DFT results

Task: estimate the r2SCAN meta-GGA result for ScPt2Be (P4/mmm).
Answer: density 13.02 g/cm³, energy above competing phases 110 meV/atom, cohesive energy 5.78 eV/atom and states at Fermi level 0.29 per eV per atom

Q: What does r2SCAN meta-GGA give for Ag3F8 (P-1)?
A: The density is 5.08 g/cm³, the energy above competing phases is 11 meV/atom and the cohesive energy is 2.63 eV/atom.

Q: What does r2SCAN+rVV10 give for Al2SnSe4 (Cccm)?
A: The formation energy is -0.83 eV per atom.

Task: estimate the r2SCAN+U+rVV10 result for BeMnCl4 (I-4).
Answer: formation energy -1.58 eV per atom